formula & symmetry & functional & remark & orientationally averaged effective hole mass (harmonic average) [m₀] \\
\hline
CsRbBi2O5 & P1 & AM05 & doubtful & 1.121 \\